We ran DFT-HSE06 on a neutral O vacancy (site 3 of 8) in Na2Te3Mo3O16 (C2) (24-atom cell) (remark: doubtful: the result may have an error that comes from the set-up or the analysis) and found that its highest spin magnetic moment among all atomic sites is 0.508 Bohr magnetons.
When VSn3SSe7 (Pm, No. 6) is calculated with r2SCAN+D3(BJ), the volume is 24.8 Å³ per atom.
We ran DFT (LDA) on Sn2Pb3STe4 (Imm2, No. 44) and found that its heat of formation is -0.35 eV atom⁻¹.
We ran r2SCAN+rVV10 on Cu substituting for Ni in NiRhF6 (R-3) (1 in 4) and found that its ΔE_sub is 1.27 eV.
We ran MACE-MPA-0 (machine-learned potential) on a (110)-oriented surface of Sc4AgZn5 intermetallic (P4/mmm, No. 123) (4.6 Å film) and found that its surface energy is 1.08 J m⁻².
When a (100)-oriented surface of TaCo3 intermetallic (I4/mmm, No. 139) (3.6 Å film) is calculated with HSE12s, the density of states N(E) averaged over approximately E_F ± 0.2 eV is 0.327 states/eV per atom, the spin polarization P close to the Fermi level is 5.94 % and the highest spin magnetic moment among all atomic sites is 1.918 Bohr magnetons.
When Tl2CdGeSe4 (I-42m, No. 121) is calculated with MACE-MPA-0 (machine-learned potential), the volume is 29.1 Å³ per atom.
We ran DFT-r2SCAN on an In_Sc⁰ center in Sc2In2S (scandium indium sulfide) (R-3m, No. 166) (35-atom cell, from the pure elements) and found that its formation enthalpy is 1.56 eV.